Calculated properties

Crystal & Symmetry & Method & Result \\
\hline
orthorhombic SrMg2O3 & No. 71 & DFT (r2SCAN) & rigidity modulus 76 GPa; Young's modulus of elasticity 189 GPa \\
A15 Nb3Al & - & DFT (r2SCAN) & cell volume per atom 17.4 Å^3/atom \\